Computed values

| crystal | space group | case | theory | ΔH_sol(P on C site) [eV] | E_sol(P_C) at the solubility limit [eV] | ΔV per P-for-C substitution [Å³] |
|---|---|---|---|---|---|---|
| AlC₂Hf₄ | Cmcm | dilute P solute | r²SCAN | -2.37 | 0.67 | 11.4 |